1. 3C-silicon carbide, niobium replacing silicon, charge +1, defect conc. 1E20 cm-3, w/o free-carrier scattering: r2SCAN + T-matrix and Boltzmann transport (remark: this method missed its lab check on dopants that give free carriers; the defect's scattering is probably a little low; may not be converged in the phonon mesh) reduction of the lattice thermal conductivity at 300 K 58 %, added thermal resistivity at 300 K 2.7 m K/kW